First-principles data

formula & symmetry & method & result \\
\hline
AgBiO(SeO4) & C2/c & DFT-r2SCAN & electric field gradient V$_{zz}$ at Se 1.25 ×10²¹ V/m²; η$_{Q}$(Se) 0.26 \\
FrCuCm2S4 & Cmcm & r2SCAN+rVV10 & energy above hull (E$_{hull}$) 0.0 meV/atom; mass per unit volume 7.44 g/cm3; total magnetic moment 0.00 μB per formula unit; ΔE$_{f}$ with SOC -1.783 eV per atom \\
C26H31NO4 & P1 & r2SCAN+rVV10 & electric field gradient V$_{zz}$ at N -10.7 ×10²¹ V/m²; η$_{Q}$(N) 0.02; modulus of the nitrogen nuclear quadrupole coupling e²Qq/h 5.29 MHz; max. NQR freq. (N) 3.99 MHz \\
orthorhombic Na$_{2}$CoF$_{4}$ & Pbam & DFT-HSE06 & largest unsigned sphere-projected magnetic moment among cobalt sites 2.64 μB \\
tetragonal MgCrRh$_{14}$ & P4/mmm & DFT-r2SCAN & Rh–Rh nearest-neighbor distance 2.66 angstrom; Cr–Rh nearest-neighbor distance 2.69 angstrom; Mg–Rh nearest-neighbor distance 2.69 angstrom \\
LaTiNbIr2 & I-4m2 & DFT-r2SCAN & elastic shear modulus 46.7 GPa; Young modulus 127 GPa; Poisson's ratio 0.36; mass per unit volume 10.7 g/cm3; bulk modulus B 151 GPa; Ranganathan–Ostoja-Starzewski anisotropy index 0.41 \\
cubic TlAg$_{3}$HfTe$_{4}$ & P$\bar{4}$3m & r2SCAN+rVV10 & energy spacing of the two uppermost valence bands 0.00 eV \\
Sc5Se4S & I4/m & DFT-r2SCAN & electric field gradient V$_{zz}$ at Se 2.02 ×10²¹ V/m²; η$_{Q}$(Se) 0.12; electric field gradient V$_{zz}$ at S 2.55 ×10²¹ V/m²; η$_{Q}$(S) 0.00; modulus of the sulfur nuclear quadrupole coupling e²Qq/h 4.28 MHz; max. NQR freq. (S) 2.14 MHz \\
monoclinic NbNiSe$_{2}$ & P2$_{1}$/c & r2SCAN+rVV10 & Fermi-level DOS projected onto Ni 3d orbitals (per eV per Ni atom) 0.28; Fermi-level DOS projected onto Nb 4d orbitals (per eV per Nb atom) 0.62; Fermi-level DOS projected onto Se 4p orbitals (per eV per Se atom) 0.099 \\
rhombohedral TlLuTe$_{2}$ & R$\bar{3}$m & r2SCAN+rVV10 & C11 68.3 GPa; C12 17.9 GPa; C13 25.9 GPa; C33 62.2 GPa; C44 30.4 GPa; C14 13.0 GPa \\
C18H13N3O & P-1 & r2SCAN+rVV10 & electric field gradient V$_{zz}$ at O -14.2 ×10²¹ V/m²; η$_{Q}$(O) 0.35; modulus of the oxygen nuclear quadrupole coupling e²Qq/h 8.78 MHz; max. NQR freq. (O) 2.57 MHz \\
trigonal terbium trihydride (TbH$_{3}$) & P$\bar{3}$c1 & DFT-r2SCAN & bulk modulus B$_{0}$ 83 GPa \\